Calculated properties

DFT-r2SCAN gives a (100)-oriented Ir4Pt5 surface (I4/mmm, tetragonal) (film thickness 12.4 Å) a surface energy of 2.29 J/m2. rev-vdW-DF2 gives a (010)-oriented TaRhGe surface (Pnma, orthorhombic) (film thickness 5.7 Å) (remark: doubtful: it includes the strain energy of another functional's geometry) a surface energy of 2.62 J/m2. DFT-HSE06 predicts that the (0001) surface of Mg3Bi2 (R-3c) (11.5 Å film) (remark: doubtful: it includes the strain energy of another functional's geometry) has a surface energy of 0.34 J/m2. MACE-MPA-0 (machine-learned potential) predicts that a (100)-oriented ZrTiN surface (Pmn21, orthorhombic) (film thickness 6.3 Å) has a surface energy of 2.10 J/m2. Stillinger-Weber (force field) gives a (110)-oriented ordered Cd0.5Hg0.5Te surface (I-42d, tetragonal) (film thickness 11.5 Å) a surface energy of 0.51 J/m2. GAM gives a (110)-oriented RuPdAs surface (F-43m, cubic) (film thickness 10.1 Å) (remark: doubtful: it includes the strain energy of another functional's geometry) a surface energy of 0.95 J/m2. DFT-HSE06 gives a (110)-oriented Mg4Au3Ga surface (P4/mmm, tetragonal) (film thickness 11.6 Å) (remark: doubtful: it includes the strain energy of another functional's geometry) a surface energy of 0.82 J/m2. DFT-r2SCAN predicts that the (101) surface of La4Sc (I4/mmm) (10.7 Å film) has a surface energy of 0.93 J/m2. DFT-r2SCAN predicts that a (110)-oriented ScAuZnAl surface (F-43m, cubic) (film thickness 4.5 Å) has a surface energy of 1.21 J/m2. MACE-MPA-0 (machine-learned potential) predicts that a (110)-oriented Pt5Pd3 surface (P4/mmm, tetragonal) (film thickness 7.8 Å) has a surface energy of 1.92 J/m2. SOGGA gives a (001)-oriented Cu2InSn surface (Pmmn, orthorhombic) (film thickness 21.3 Å) (remark: doubtful: it includes the strain energy of another functional's geometry) a surface energy of 1.01 J/m2. PET-MAD-S 1.6+D3(BJ) (machine-learned potential) gives a (100)-oriented lithium zirconium oxide surface (Cmmm, orthorhombic) (film thickness 8.4 Å) a surface energy of 1.17 J/m2. r²SCAN+SOC gives a (10-10)-oriented RhPt2Ga2 surface (P-3m1, trigonal) (film thickness 10.7 Å) a surface energy of 2.01 J/m2. DFT-PBEsol predicts that a (110)-oriented Zr4NbPd3 surface (P4/mmm, tetragonal) (film thickness 9.6 Å) has a surface energy of 1.74 J/m2. DFT-PBEsol predicts that the (010) surface of Ca2NiWO6 (P21/c) (8.3 Å film) has a surface energy of 1.36 J/m2. r²SCAN+SOC gives a (001)-oriented TlCO2H surface (Pnna, orthorhombic) (film thickness 5.8 Å) (remark: doubtful: it includes the strain energy of another functional's geometry) a surface energy of 0.22 J/m2. DFT-HSE06 predicts that a (11-20)-oriented RhNi2Te6 surface (P-31m, trigonal) (film thickness 13.4 Å) (remark: doubtful: it includes the strain energy of another functional's geometry) has a surface energy of 0.61 J/m2. r²SCAN+SOC predicts that a (11-20)-oriented InAl2PSb2 surface (P3m1, trigonal) (film thickness 6.4 Å) (remark: doubtful: it includes the strain energy of another functional's geometry) has a surface energy of 0.55 J/m2. DFT-HSE06 gives a (11-20)-oriented Nb3VN4 surface (P3m1, trigonal) (film thickness 6.2 Å) (remark: doubtful: it includes the strain energy of another functional's geometry) a surface energy of 1.24 J/m2. DFT (LDA) gives a (100)-oriented TaIrO4 surface (C2/m, monoclinic) (film thickness 17.8 Å) (remark: doubtful: it includes the strain energy of another functional's geometry) a surface energy of 1.84 J/m2. DFT-r2SCAN gives a (100)-oriented TaNb2Si2 surface (P4/mbm, tetragonal) (film thickness 6.7 Å) a surface energy of 2.70 J/m2. r²SCAN+D3(BJ) predicts that a (001)-oriented Ca2MgO3 surface (Immm, orthorhombic) (film thickness 9.8 Å) has a surface energy of 1.84 J/m2. DFT-r2SCAN predicts that a (100)-oriented CaGa4 surface (I4/mmm, tetragonal) (film thickness 10.8 Å) has a surface energy of 0.73 J/m2. DFT-r2SCAN gives the (001) surface of Nb5Ru6Pt (Immm) (12.7 Å film) a surface energy of 2.64 J/m2. mBEEF gives a (100)-oriented LaRhGa surface (P4/nmm, tetragonal) (film thickness 4.3 Å) (remark: doubtful: it includes the strain energy of another functional's geometry) a surface energy of 0.97 J/m2. DFT-HSE06 predicts that a (101)-oriented NbV5W4 surface (P4/mmm, tetragonal) (film thickness 12.0 Å) (remark: doubtful: it includes the strain energy of another functional's geometry) has a surface energy of 3.33 J/m2. MACE-MPA-0 (machine-learned potential) predicts that a (110)-oriented Nb4Mn5Al surface (P4/mmm, tetragonal) (film thickness 4.3 Å) has a surface energy of 1.88 J/m2. DFT-r2SCAN predicts that a (001)-oriented NbRh surface (Pmma, orthorhombic) (film thickness 14.4 Å) has a surface energy of 2.40 J/m2. PET-OMat-S (machine-learned potential) gives the (110) surface of CaY4Rh5 (P4/mmm) (4.8 Å film) a surface energy of 1.06 J/m2. DFT-r2SCAN gives a (001)-oriented Au2Cu surface (I4/mmm, tetragonal) (film thickness 11.0 Å) a surface energy of 0.83 J/m2. PET-MAD-S 1.6 (machine-learned potential) predicts that the (010) surface of RbHgF2Br (P21/m) (9.7 Å film) has a surface energy of 0.20 J/m2. PET-OMat-S (machine-learned potential) gives a (100)-oriented ordered Cd0.8Hg0.2Se surface (I-4m2, tetragonal) (film thickness 4.3 Å) a surface energy of 0.19 J/m2.